DFT results

| Formula | Space group | System | Method | Result |
|---|---|---|---|---|
| As₂GeLi₂ | Fdd2 | - | DD-r2SCANH with spin-orbit coupling | computed band gap 1.62 eV |
| Al₂MgSi₂ | P3̄m1 | - | r2SCAN+rVV10 | net magnetic moment 0.00 μB/atom |
| BBe₂LiS₄ | I4̄ | - | r2SCAN | bulk modulus 89 GPa |
| Nb5As4 | I4/m | - | r2SCAN | formation energy -0.71 eV/atom |
| Ag4Mn3O8 | P41212 | - | r2SCAN+U | net magnetic moment 0.60 μB/atom |
| CuLiO₂ | I4₁/amd | - | HSE06 | highest vibration at Γ, without the longitudinal shift, in HSE06 701 cm⁻¹ |
| Ga₂Ni₃Zn | P6/mmm | - | r2SCAN | net magnetic moment 0.00 μB/atom |
| Y2Al2C3 | R-3m | - | r2SCAN | volume 13.9 Å³/atom |
| MgVS2 | P4/mmm | - | r2SCAN+rVV10 | net magnetic moment 0.00 μB/atom |
| B₂MgO₆Zr | R3̄ | - | r2SCAN | bulk modulus 149 GPa |
| CaO₂₄Sr₇Ta₆V₂ | R32 | wavelength: 555, thickness: 200 | r2SCAN | redness a* 26; yellowness b* 10; chroma C* 28; share of sunlight that a flat surface absorbs 70 %; transmittance of daylight through a film 200 nm thick 13 %; width of the hyperbolic range of photon energy 0.00 eV |
| Ac₂O₇Si₂ | P2₁/c | temperature: 300 | Boltzmann equation in r2SCAN | mean width of the phonons, as a share of their frequency, at 300 K by the Boltzmann equation in r2SCAN 1.70 %; share of the lattice thermal conductivity that is tunnelling between modes at 300 K by the Boltzmann equation in r2SCAN 9.91 % |